At the B2GP-PLYP-D3(BJ)//ωB97X-D3(BJ) level, the gas-phase dissociative ionization e⁻ + WEtF5 → WEtF4 + F⁺ + 2 e⁻ (remark: not checked against measurements) shows a thermodynamic threshold energy at 0 K of 21.63 eV.
According to r²SCAN molecular dynamics, a recoiling Ge atom in Ge in Fd-3m (bonded to 4 Ge, 144-atom cell at 0 K, kicked about 3° off [-1-1-1], 69° from pointing at a bonded neighbour, on a line that passes 2.1 Å from the Ge atom 4.2 Å ahead, one trajectory after a recoil of 9.95 eV) has a PE at 5.19 fs, referenced to the perfect lattice of 0.32 eV, a PE at 9.67 fs, referenced to the perfect lattice of 0.88 eV, a PE at 11.96 fs, referenced to the perfect lattice of 1.19 eV, a PE at 19.09 fs, referenced to the perfect lattice of 2.04 eV, a PE at 26.62 fs, referenced to the perfect lattice of 2.77 eV and a PE at 40.15 fs, referenced to the perfect lattice of 4.05 eV.